At the r2SCAN level, ZnO in P6_3mc, hexagonal (wurtzite-type, compressed along [0001] with transverse and shear stresses relaxed to zero) shows a compressive load per unit instantaneous area at 10% axial shortening of 7.38 GPa and a compressive load per unit instantaneous area at 12% axial shortening of 5.84 GPa.